Computed values

r2SCAN+D3(BJ) gives W4SeS7 (space group Cm) a mean separation ⟨d⟩ between selenium and its 3 closest neighbors of 2.523 angstrom and a mean separation ⟨d⟩ between sulfur and its 3 closest neighbors of 2.406 angstrom. r2SCAN+D3(BJ) predicts that Ga2SeS (space group Cm) has a mean separation ⟨d⟩ between selenium and its 3 closest neighbors of 2.443 angstrom and a mean separation ⟨d⟩ between sulfur and its 3 closest neighbors of 2.339 angstrom. DFT (r2SCAN) predicts that Mg2Ge2SeS2Te3 (space group Cm) has a mean separation ⟨d⟩ between selenium and its 3 closest neighbors of 2.666 angstrom and a mean separation ⟨d⟩ between sulfur and its 3 closest neighbors of 2.509 angstrom. r2SCAN+D3(BJ) predicts that TaHf2S4TeSe (space group Cm) has a mean separation ⟨d⟩ between selenium and its 3 closest neighbors of 2.687 angstrom and a mean separation ⟨d⟩ between tellurium and its 3 closest neighbors of 2.843 angstrom. r2SCAN+D3(BJ) gives TaMo3Se2S4Te2 (space group Cm) a mean separation ⟨d⟩ between selenium and its 3 closest neighbors of 2.549 angstrom and a mean separation ⟨d⟩ between sulfur and its 3 closest neighbors of 2.408 angstrom. r2SCAN+D3(BJ) gives Nb2WSeS5 (space group Cm) a mean separation ⟨d⟩ between selenium and its 3 closest neighbors of 2.575 angstrom and a mean separation ⟨d⟩ between sulfur and its 3 closest neighbors of 2.465 angstrom. DFT-PBEsol predicts that HgSb2Se2Cl2 (space group C2/m) has a mean separation ⟨d⟩ between selenium and its 3 closest neighbors of 2.733 angstrom. DFT (r2SCAN) predicts that ZrSeS (space group Imma) has a mean separation ⟨d⟩ between selenium and its 3 closest neighbors of 2.698 angstrom. rev-vdW-DF2 gives Bi4SeS2Te3 (space group Pm) a mean separation ⟨d⟩ between selenium and its 3 closest neighbors of 2.982 angstrom and a mean separation ⟨d⟩ between sulfur and its 3 closest neighbors of 2.951 angstrom. r2SCAN+D3(BJ) gives VSn2TaTe7Se (space group Pm) a mean separation ⟨d⟩ between selenium and its 3 closest neighbors of 2.665 angstrom and a mean separation ⟨d⟩ between tellurium and its 3 closest neighbors of 2.863 angstrom. r2SCAN+D3(BJ) gives Zr2Hf2S6TeSe (space group Cm) a mean separation ⟨d⟩ between selenium and its 3 closest neighbors of 2.668 angstrom and a mean separation ⟨d⟩ between tellurium and its 3 closest neighbors of 2.889 angstrom. r2SCAN+D3(BJ) predicts that ZrHf2Se3S3 (space group Cm) has a mean separation ⟨d⟩ between selenium and its 3 closest neighbors of 2.671 angstrom and a mean separation ⟨d⟩ between sulfur and its 3 closest neighbors of 2.543 angstrom.